Calculated properties

ordered CaMgGe0.5Si0.5 (space group P4mm, no. 99), vacant Ge site by HSE06 (remark: further charges may be stable) -> charge-state transition level (2+/+) referenced to the VBM 0.45 eV, charge-state transition level (2+/+) under the CBM 0.04 eV, charge-state transition level (+/0) referenced to the VBM 0.48 eV, charge-state transition level (+/0) under the CBM 0.01 eV
CoP2 (space group P21/c), Co vacancy by r2SCAN with HSE06 band edges (remark: further charges may be stable) -> charge-state transition level (+/0) referenced to the VBM 0.49 eV, charge-state transition level (+/0) under the CBM 0.27 eV
chalcopyrite CdSnAs2, Cd antisite on the Sn site by r2SCAN+rVV10 with HSE06 band edges (remark: further charges may be stable) -> charge-state transition level (-/2-) referenced to the VBM 0.15 eV, charge-state transition level (-/2-) under the CBM 0.13 eV
TaON (space group C2/m, no. 12), W-on-Ta substitution, site 4i at 0.19 0 0.8 by HSE06 -> charge-state transition level (+/0) referenced to the VBM 2.77 eV, charge-state transition level (+/0) under the CBM 0.60 eV, charge-state transition level (0/-) referenced to the VBM 3.05 eV, charge-state transition level (0/-) under the CBM 0.33 eV
Mg4Nb2O9 (space group P-3c1), O vacancy, site 6f at 0.29 0 0.25 by r2SCAN with HSE06 band edges (remark: further charges may be stable) -> charge-state transition level (2+/+) referenced to the VBM 3.13 eV, charge-state transition level (2+/+) under the CBM 2.14 eV, charge-state transition level (+/0) referenced to the VBM 3.63 eV, charge-state transition level (+/0) under the CBM 1.64 eV
monoclinic ZrO2 (space group P2_1/c, no. 14), Ca-on-Zr substitution neighboring H at an interstitial site by PBE0 (remark: the host may rearrange around Ca_Zr–H_i(+1)) -> charge-state transition level (+/-) referenced to the VBM 1.49 eV
defect chalcopyrite ZnGa2Te4 (space group I-4, no. 82), Cr-on-Zn substitution by r2SCAN+rVV10 with HSE06 band edges (remark: further charges may be stable) -> charge-state transition level (+/0) referenced to the VBM 0.34 eV, charge-state transition level (+/0) under the CBM 1.47 eV, charge-state transition level (0/-) referenced to the VBM 0.98 eV, charge-state transition level (0/-) under the CBM 0.83 eV
K2Zr(BO3)2 (space group R-3m, no. 166), interstitial O by HSE06 -> charge-state transition level (0/2-) referenced to the VBM 2.48 eV, charge-state transition level (0/2-) under the CBM 2.82 eV